First-principles data

Ti3TaNb2Mo3Al3 (Cmm2); optB88-vdW; D(E) averaged from about 0.4 eV below to about 0.4 eV above EF 0.567 states/eV per atom
Cs2Li3At5 (C2/m), +2.4% biaxial strain in the (100) plane; DFT (PBEsol); softest optical mode frequency at q = 0 (negative if unstable) 21.25 cm^-1
Sc4InAlN6 (C2/m); DFT (PBEsol) (remark: without LO-TO splitting); highest phonon wavenumber at q = 0 (without LO–TO splitting) 640 cm^-1
As3P (P-1); HSE06+D3(BJ); calculated bandgap 0.0 eV
Mg2LaS3 (P-3m1); DFT (r2SCAN); calculated bandgap 0.0 eV
AgScO2 (R-3m); DFT (r2SCAN); D(E) averaged from about 0.2 eV below to about 0.2 eV above EF 0.848 states/eV per atom; average Fermi velocity 1.941 10⁵ m/s
TiVW2 (F-43m); PET-OMAD-S (machine-learned potential); longitudinal sound velocity vl (polycrystalline) 4.597 km s⁻¹; transverse sound velocity vt of the polycrystalline aggregate 1.974 km s⁻¹; elastic-constant Debye temperature TD 269.2 K
CdBiSbTe (R3m); hybrid DFT (HSE06); calculated direct gap Eg,dir 0.790 eV; direction-averaged hole mass mh (harmonic mean) 0.205 mₑ